formula; space group; system; method; ε(0)
Ca₃GeO₈Sr₃; C2/m; (001) in-plane biaxial strain of +1.5%; DFT (r2SCAN); 17
O₄SrTe; P2/c; -; DFT-PBEsol; 12